formula; symmetry; case; method; remark; result
spinel ZnIn2O4; Fd-3m; electrons; r²SCAN with spin–orbit coupling; -; "thermoelectric power at 300 K and a carrier density of 1e+18 cm⁻³ -298 μV/K; thermoelectric power at 300 K and a carrier density of 1e+19 cm⁻³ -124 μV/K; thermoelectric power at 300 K and a carrier density of 1e+20 cm⁻³ -33 μV/K"
B8 baria; -; T = 300 K; r2SCAN; -; "cubic-to-harmonic force ratio in percent at classical thermal displacements 16; percent 4-phonon contribution to τ⁻¹ of heat-carrying phonons 10; wave-like tunneling share of κL in percent 4"
CsTi3O(PO4)(P2O7)2; Cm; -; r2SCAN; -; largest ωLO among the polar modes 1266 cm^-1
Ba5Ta2O9Cl2; P6_3/mmc, #194; -; r2SCAN; has imaginary modes; "most negative phonon frequency -80 cm^-1; maximum phonon frequency 833 cm^-1"
BaCr(AsO4)2; C2/m, #12; T = 300 K; r²SCAN+U; -; "frequency at which the normalised accumulated lattice thermal conductivity for 100 nm crystallites reaches 50% 117 cm^-1; frequency at which the normalised accumulated lattice thermal conductivity for 100 nm crystallites reaches 90% 366 cm^-1"
CsDyMo2O8; P2/c; at 600 K; r2SCAN; -; "phonon frequency below which 50% of the heat is carried 86 cm^-1; phonon frequency below which 90% of the heat is carried 805 cm^-1"
Nb12WO33; C2, #5; hole carriers; r²SCAN with spin–orbit coupling; The holes are so heavy that they may hop rather than move in bands, which the calculation assumes; "thermoelectric power at 900 K and a carrier density of 1e+18 cm⁻³ 818 μV/K; thermoelectric power at 900 K and a carrier density of 1e+19 cm⁻³ 620 μV/K; thermoelectric power at 900 K and a carrier density of 1e+20 cm⁻³ 422 μV/K; thermoelectric power at 900 K and a carrier density of 1e+21 cm⁻³ 229 μV/K"
GeSi2Se6; C2/c, #15; T = 300 K; r²SCAN+rVV10; -; "frequency at which the normalised accumulated lattice thermal conductivity for 100 nm crystallites reaches 50% 39 cm^-1; frequency at which the normalised accumulated lattice thermal conductivity for 100 nm crystallites reaches 90% 128 cm^-1"